First-principles data

| formula | symmetry | system | functional | result |
|---|---|---|---|---|
| SiC | P-6m2, No. 187 | - | PET-MAD-S 1.6 (machine-learned potential) | energy relative to the P63mc phase 1412 meV per atom |
| Ag | R-3m, No. 166 | - | WC | density of states within about 0.2 eV of the Fermi energy 0.284 states/eV per atom; average band velocity magnitude at E_F 12.91 10⁵ m/s |
| IrNi2Cu | Pmmm, No. 47 | - | optB88-vdW | computed band-gap energy 0.00 eV |
| cubic perovskite KNiF3 | Pm-3m, No. 221 | - | PBE+U | CBM effective mass 2.28 m0 |
| Zr3Si3N8 | P-6 | - | PET-MAD-S 1.6+D3(BJ) (machine-learned potential) | minimum optical phonon frequency ω_min at the Γ point (imaginary modes negative) -225.0 cm^-1 |
| Li2SO | P63mc, No. 186 | - | MACE-MPA-0 (machine-learned potential) | E_form -1.22 eV/atom |
| ordered Cd0.5Hg0.5BeSe2 | P3m1, No. 156 | - | PET-OMat-S (machine-learned potential) | bulk modulus K 53 GPa |
| Pt8In2Te | P4/mmm, No. 123 | -3% biaxial strain parallel to (001) | GGA-PBEsol | average volume per atom 16.5 Å^3/atom |